Relaxed structures from a DFT study of the aqueous cleavage of the Ti-N bond of Ti(OH)3-NH2 (a cluster model of the oxidised surface of a nitride of Ti) by HCl; 3 further explicit waters, its parts already together

They can include metastable forms and fragments. Learned potentials proposed many of the starting structures.

The reactants' complex (1 Cl, 12 H, 1 N, 6 O and 1 Ti atoms, singlet), relaxed in B3LYP-D4 in a continuum of water:
21
pbc="F F F"
O -1.637 1.504 1.601
Ti -0.377 1.042 0.647
O 0.295 2.627 -0.079
O -1.502 0.464 -1.041
N 1.174 0.986 2.191
Cl 1.129 -2.995 -0.649
O -0.704 -1.45 -2.652
O 1.482 0.124 -0.689
O -0.456 -1.101 1.189
H 0.916 0.388 2.981
H -0.106 3.475 0.167
H -2.452 0.338 -0.893
H 1.37 1.916 2.57
H 2.055 0.625 1.816
H -1.202 -0.276 -1.658
H -0.155 -2.053 -2.095
H -1.439 -1.996 -2.973
H 1.495 -0.858 -0.763
H 1.454 0.448 -1.602
H 0.017 -1.767 0.624
H -1.357 -1.443 1.308

The products' complex (1 Cl, 12 H, 1 N, 6 O and 1 Ti atoms, singlet), relaxed in B3LYP-D4 in a continuum of water:
21
pbc="F F F"
O -0.576 -0.393 -0.142
Ti -0.091 0.768 1.218
O 0.354 -0.1 2.573
O 1.319 1.852 0.63
N -0.379 0.677 -2.674
Cl -1.912 2.122 1.733
O -0.636 -3.09 0.28
O 1.309 2.794 -1.912
O 0.288 -2.792 2.839
H -0.505 0.184 -1.751
H 0.23 1.516 -2.51
H 2.138 1.963 1.137
H 0.065 0.049 -3.352
H -1.289 0.975 -3.041
H -1.536 -3.449 0.285
H -0.353 -3.085 1.23
H 0.304 -1.799 2.812
H 1.342 2.525 -0.957
H 0.904 3.674 -1.915
H -0.345 -3.016 3.538
H -0.63 -1.376 -0.023

An intermediate (1 Cl, 12 H, 1 N, 6 O and 1 Ti atoms, singlet), relaxed in B3LYP-D4 in a continuum of water:
21
pbc="F F F"
O -2.789 -0.419 0.949
Ti 1.072 0.395 0.929
O -0.067 1.522 0.02
O 1.198 -1.069 0.157
N 2.787 1.373 -0.013
Cl 2.383 0.506 2.929
O -0.541 -0.016 2.262
O -0.204 -1.94 -1.992
O -1.886 0.138 -1.572
H -3.109 -1.333 0.981
H 2.904 2.337 0.313
H -2.553 -0.257 0.002
H 2.674 1.416 -1.03
H 3.671 0.891 0.172
H -0.407 -0.696 2.941
H -1.413 -0.222 1.801
H -0.694 1.156 -0.644
H 0.367 -1.89 -2.773
H 0.371 -1.665 -1.231
H -2.432 0.4 -2.329
H -1.329 -0.627 -1.872

An intermediate (1 Cl, 12 H, 1 N, 6 O and 1 Ti atoms, singlet), relaxed in B3LYP-D4 in a continuum of water:
21
pbc="F F F"
O -2.742 -1.147 0.75
Ti 1.088 0.485 0.834
O 2.173 0.11 2.014
O 0.848 -1.168 -0.08
N 2.537 1.171 -0.651
Cl 0.681 2.862 1.302
O -0.762 0.188 1.865
O -1.332 -1.451 -1.537
O -0.436 1.163 -1.134
H -2.915 -1.988 1.199
H 2.057 1.512 -1.487
H -2.362 -1.39 -0.13
H 3.162 0.416 -0.947
H 3.128 1.933 -0.31
H -1.514 -0.334 1.445
H -1.157 0.985 2.254
H -0.938 0.382 -1.447
H 1.353 -1.932 0.235
H -0.453 -1.517 -1.066
H -1.101 1.804 -0.841
H -1.314 -2.085 -2.268

The products' complex (1 Cl, 12 H, 1 N, 6 O and 1 Ti atoms, singlet), relaxed in B3LYP-D4 in a continuum of water:
21
pbc="F F F"
O -1.431 -1.58 -2.332
Ti -1.083 -0.509 -1.117
O -0.875 -1.644 0.412
O 0.789 -0.108 -1.433
N 2.489 0.012 0.651
Cl -3.414 0.193 -0.504
O -0.673 1.325 0.598
O -1.357 1.376 -2.356
O 0.345 -0.501 2.438
H 1.862 -0.027 -0.214
H 1.901 -0.188 1.484
H 1.183 -0.526 -2.212
H 3.238 -0.685 0.579
H 2.908 0.943 0.743
H -0.348 0.87 1.405
H 0.05 -0.743 3.328
H -0.152 -1.083 1.793
H -2.172 1.857 -2.134
H -0.633 2.015 -2.258
H -1.047 -2.591 0.316
H -1.579 1.594 0.814
